Computed values

(001)-oriented silicon with a chemisorbed hydrogen adlayer (2×1 reconstruction), reaction Ga(CH3)3(g) + H* → Ga(CH3)2* + CH4(g) (exchange with a surface group; the two bonds swap partners) at a surface Si atom, in-plane supercell area of 2.36 nm² by transition-state theory on RPBE//r2SCAN+rVV10 (remark: not checked against measurements) -> log10 of the reaction rate per free site (s⁻¹) from the gas phase at 1 Torr and 400 °C -10.4, log10 of the reaction rate per free site (s⁻¹) from the gas phase at 1 Torr and 600 °C -7.7, log10 of the reaction rate per free site (s⁻¹) from the gas phase at 1 Torr and 800 °C -6.0, log10 of the reaction rate per free site (s⁻¹) from the gas phase at 1 Torr and 1000 °C -4.8
α-cristobalite SiO2(101) slab terminated by 4.9 single Si–OH groups per nm² of surface, etch step (*O)3GeF + HF(g) → (*O)2GeF2 + *OH (HF breaking the Ge-O back bond; Ge in place of the reacting Si atom), simulation cell of 1.63 nm² by transition-state theory on HSE06-D3(BJ)//r2SCAN+rVV10 (remark: r2SCAN+rVV10 missed its lab check on barriers; a lower path may exist) -> log10 of the reaction rate per free site in s⁻¹ from the gas phase at 1 Torr and 25 °C -11.5, log10 of the reaction rate per free site in s⁻¹ from the gas phase at 1 Torr and 250 °C -5.6, log10 of the reaction rate per free site in s⁻¹ from the gas phase at 1 Torr and 600 °C -2.3, common logarithm of the rate coefficient in s⁻¹ for crossing the barrier from the adsorbed state at 25 °C -11.3, common logarithm of the rate coefficient in s⁻¹ for crossing the barrier from the adsorbed state at 250 °C -1.2, common logarithm of the rate coefficient in s⁻¹ for crossing the barrier from the adsorbed state at 600 °C 4.1
otherwise H-covered Si(001)-2×1 with rebonded SB steps, reaction SiH2Cl2(g) → SiH2Cl* + Cl* (dissociative adsorption) at two neighbouring rebonded atoms at a step's foot (bare Ge and bare Ge), 4.73 nm² cell by transition-state theory on HSE06-D3(BJ)//r2SCAN+rVV10 (remark: r2SCAN+rVV10 missed its lab check on barriers) -> log10 of the reaction rate per free site in s⁻¹ from the gas at 1 Torr and 400 °C 4.0, log10 of the reaction rate per free site in s⁻¹ from the gas at 1 Torr and 600 °C 3.5, log10 of the reaction rate per free site in s⁻¹ from the gas at 1 Torr and 800 °C 3.2, log10 of the reaction rate per free site in s⁻¹ from the gas at 1 Torr and 1000 °C 3.0, log10 of the rate coefficient in s⁻¹ for crossing the barrier out of the adsorbed state at 400 °C 10.6, log10 of the rate coefficient in s⁻¹ for crossing the barrier out of the adsorbed state at 600 °C 10.9